compound  symmetry  case  method  remark  net spin moment of the cell [μB]  largest spin moment on one atom [μB]
chalcopyrite CuInSe2  -  nickel incorporated on the copper sublattice, doped with 25% nickel  PBE0-1/3  -  1  0.967
Cs2SiS3  C2/m, No. 12  neutral vacant silicon site, cell size N_atoms = 36  r2SCAN meta-GGA  -  2  0.485
YSc5InN7  Cm, No. 8  neutral vacant scandium site (site 4 of 5), cell size N_atoms = 28  r2SCAN+D3(BJ)  doubtful: the moment doesn't fit the electron count, so bands are partly filled on this k-mesh  2.148  0.462
Rb2IrO2F4  C2/m  Se substituting for O, 1 in 8  r2SCAN+rVV10  -  4  0.552
MoO3-II  P21/m  Lu substituting for Mo, 1 in 8  r2SCAN+rVV10  -  3  1.472
BaSrPt  F-43m  Au substituting for Pt, 1 in 8  HSE06 hybrid DFT  doubtful  0.500  0.021
Mg3Zn3S4Se2  P3m1  P substituting for S (site 3 of 4), 6.25% P  r2SCAN meta-GGA  doubtful: the moment doesn't fit the electron count, so bands are partly filled on this k-mesh  0.796  0.268
P  Amm2, No. 38  neutral lattice vacancy (site 3 of 4), cell size N_atoms = 24  r2SCAN+D3(BJ)  -  1  0.280
CrHfCN  Cm  neutral N vacancy, 32-atom cell  r2SCAN meta-GGA  doubtful: the moment doesn't fit the electron count, so bands are partly filled on this k-mesh  0.749  2.426
NaVF4  P21/c, No. 14  chlorine incorporated on the fluorine sublattice (site 3 of 4), substitution level 1/32  SOGGA  -  16  1.891
Mn2InTaO6  R3  Pb substituting for In, 1 in 4  WC  -  1  4.265
CdCN2  R-3m, No. 166  germanium incorporated on the nitrogen sublattice, substitution level 1/16  r2SCAN meta-GGA  -  1  0.089